Calculated properties

hydroxylated α-cristobalite SiO<sub>2</sub>(101) with 4.9 single silanols per nm², reaction O-SiH2(NHtBu)* → O-SiH2(NH2)* + Me2C=CH2 (alkene elimination; following O-H* + SiH2(NHtBu)2 → O-SiH2(NHtBu)* + tBuNH2; the grafted Si is bonded to one O of the surface), 1.63 nm² cell by rev-vdW-DF2//r²SCAN+rVV10 (remark: not checked against measurements) → ΔE to the non-interacting products (reaction energy) 0.84 eV, surface reaction energy excluding product desorption 0.60 eV, energy required to desorb the gaseous product 0.24 eV
Cu (copper) (Fm-3m), vacancy-trapped oxygen, O next to 4 Cu, including the vacancy's formation, O taken from O2 gas by DFT-r2SCAN (remark: not checked against measurements) → solution energy without ZPE correction 0.33 eV, ZPE-corrected solution energy 0.33 eV